Calculated properties

* Nb3Au2 in No. 139, silicon substituting for niobium (next to 5 Au and 9 Nb), 6.67% Si: r²SCAN density of states within about 0.4 eV of the Fermi energy 0.621 states/eV per atom
* Nb2Si3C5 in No. 156, neutral vacant carbon site (site 1 of 5), 40-atom cell: HSEsol density of states within about 0.4 eV of the Fermi energy 0.242 states/eV per atom